Co3Pd [Pmmm]
functional: PBE
magnetic moment: 1.4 μB/atom

monoclinic ordered Sn0.75Si0.25S2 [C2]
functional: revPBE
volume: 31 Å³/atom

(311)-oriented molybdenum surface, d_slab = 5.7 Å
functional: PBEsol
density of states within about 0.2 eV of the Fermi level: 1.001 states/eV per atom

(110)-oriented orthorhombic Cu2AgPt surface [Pmm2], d_slab = 4.4 Å
functional: r²SCAN
surface energy: 1.4 J/m2

orthorhombic AlSc2N3 [Cmcm]
functional: HSE06
theoretical smallest direct gap: 1.643 eV

hexagonal Zn2Ag [P63/mmc], Ga_Zn center (6-fold site), with 12.5% gallium
functional: PBEsol
remark: doubtful: the k-mesh, or the interpolation on it, may be too coarse
density of states within about 0.4 eV of the Fermi level: 0.183 states/eV per atom

(100)-oriented tetragonal Ti4CS surface [I-4m2], d_slab = 8.9 Å
functional: PBE
theoretical band gap: 0.0 eV

(100)-oriented orthorhombic Sr2Li2CTe surface [Pmn21], d_slab = 6.2 Å
functional: MACE-MPA-0 (machine-learned potential)
surface energy: 0.2 J/m2

Hf2ZrC3 [Immm], (001) surface, 14.6 Å film
functional: r²SCAN
density of states within about 0.2 eV of the Fermi level: 0.260 states/eV per atom

tetragonal CuCaF4 [I4/mcm], H_i^0 center, 24-atom host supercell
functional: r²SCAN
net spin moment of the cell: 3 μB
largest spin moment on one atom: 0.700 μB

(11-20)-oriented rhombohedral ordered ZnS0.5Te0.5 surface [R3m], d_slab = 6.1 Å
functional: PBEsol
surface energy: 0.3 J/m2

rhombohedral PbMgSeTe [R3m], Cu_i^0 center, 28-atom host supercell
functional: LAK
remark: doubtful
net spin moment of the cell: 0.250 μB
largest spin moment on one atom: 0.013 μB

tetragonal K3CsI2Br2 [I4/mmm]
functional: PBEsol+D3(BJ)
volume: 41 Å³/atom

CdZn3S3Se [P3m1], Mg substituting for Zn (next to 4 S), under +3% of biaxial strain in the (0001) plane (on the ordered crystal's own axes), 1 in 12
functional: SevenNet-0 (machine-learned potential)
substitution energy: -1.3 eV

Ca2CuO2Br2 [I4/mmm], sheet, 1 layer
functional: r2SCAN+D3(BJ)
formation energy: -2.2 eV/atom

orthorhombic Pb2Cs2Cl3IBr2 [Pmm2]
functional: PBEsol
electron effective mass: 0.26 m_e

monoclinic TiHfS2Se2 [Pm], 2D slab, 3 ML
functional: LDA
work function: 5.7 eV

tetragonal bismuth chloride oxide, 2D slab, 2 ML
functional: PBE+D4
ionization potential: 7.5 eV

(10-10)-oriented C14 Laves phase Mg2Ba surface, d_slab = 16.8 Å
functional: AM05
work function: 1.2 eV

diaspore (HAlO2) [Pnma]
functional: PBE
theoretical band gap: 6.0 eV

MoW2Te4Se2, 2D slab
functional: PBEsol
ionization potential: 4.9 eV

HfTiZr2O8 [I-42m], Nb substituting for Hf, 1 in 5
functional: r2SCAN+D3(BJ)
remark: doubtful: it includes the strain energy of another functional's geometry
substitution energy: 3.5 eV

monoclinic ordered Mg0.375Zn0.625O [Cm], Ga_Zn center (site 2 of 4), 1 of 10 replaced
functional: PBE+D3(BJ)
remark: doubtful: it includes the strain energy of another functional's geometry
substitution energy: 0.0 eV

trigonal AgNaCl2 [P3m1]
functional: r²SCAN
lattice constant a: 3.957 Å
lattice constant c: 19.08 Å

InTe [R3m], sheet, 1 layer
functional: PBE
remark: doubtful: it includes the strain energy of another functional's geometry
cleavage energy: 0.0 J/m2

monoclinic Pt4ZnAu [Pm]
functional: PBEsol
volume: 15 Å³/atom

(10-10)-oriented rhombohedral NbTiC2 surface [R-3m], d_slab = 5.4 Å
functional: PBEsol
mean distance to the nearest neighbour: 2.010 Å
distance between the film's outermost nuclei: 4.174 Å
shortest distance between two atoms: 1.994 Å

(001)-oriented tetragonal tin(II) fluoride surface [P41212], d_slab = 10.7 Å
functional: PBE
mean distance to the nearest neighbour: 2.103 Å
distance between the film's outermost nuclei: 8.345 Å
shortest distance between two atoms: 2.061 Å

ε-InAu3
functional: PBE+D3(BJ)
density of states within about 0.2 eV of the Fermi level: 0.294 states/eV per atom

(001)-oriented cubic iron surface [Fm-3m], d_slab = 8.5 Å
functional: MEAM (force field)
surface energy: 2.4 J/m2
experiment: Fe (Im-3m): mean surface energy = 2 J/m²

monoclinic Ga4In3P5As2 [Cm], Sn_In center (site 3 of 3), with 11.1% tin
functional: PBE
lattice constant a: 17.84 Å
lattice constant b: 4.092 Å
lattice constant c: 9.981 Å
mean distance from the doped site to its 4 nearest neighbours: 2.612 Å
change in volume per atom: 0.848 %

(110)-oriented cubic zinc(II) oxide surface [F-43m], d_slab = 11.5 Å
functional: HSE06@PBE
electron affinity: 4.9 eV
experiment: ZnO (hexagonal, P63mc): electron affinity = 4.57 eV